Calculated properties

| Compound | Symmetry | Case | Theory | Remark | Shortest wavelength at which a waveguide's dispersion is anomalous [nm] |
|---|---|---|---|---|---|
| Ba2La2O5 | #14 | - | MPB, on r2SCAN with the gap of HSE06 | - | 598 |
| PbTi2O5 | #5 | - | MPB, on r2SCAN with the gap of HSE06 | - | 644 |
| AgZn3GaS5 | #1 | - | MPB, on r2SCAN with the gap of HSE06 | - | 714 |
| OsGa3 | #136 | - | MPB, on r2SCAN+rVV10 with the gap of HSE06 | the shortest wavelength that was tried | 1217 |
| HgTeO4 | #15 | gap: own | MPB, on r2SCAN | - | 796 |
| Mg2ZnAs2 | #156 | gap: G0W0 | MPB, on r2SCAN with the gap of G0W0@r2SCAN | the shortest wavelength that was tried | 983 |
| Os2Ge3 | Pbcn | - | MPB, on r2SCAN with the gap of HSE06 | the shortest wavelength that was tried | 1079 |
| chalcopyrite AGSe | - | - | MPB, on r2SCAN+rVV10 with the gap of HSE06 | - | 992 |
| Li6TaNbTe8 | #115 | - | MPB, on r2SCAN with the gap of HSE06 | - | 1045 |
| SrLaAl3O7 | #35 | gap: G0W0 | MPB, on r2SCAN with the gap of G0W0@r2SCAN | - | 586 |